DFT results

Within CCSD(T)//ωB97X-D3(BJ), the gas-phase dissociative electron attachment e⁻ + SbEt → Sb + C2H5⁻ (remark: not checked against measurements) is found to have a 0 K thermochemical limit for the reaction of 2.06 eV. Within r2SCAN+rVV10, ZrO2 in the tetragonal P42/nmc structure with Al replacing 6.25% of the cations, charge-balanced by vacancies on 1.56% of the O sites (in-plane lattice fixed to the polar phase's (001) plane at -1% biaxial strain, most stable orientation of this phase, one Zr30Al2O63 special quasirandom structure) (remark: not checked against measurements) is found to have an ε∞ (mean) of 4.96.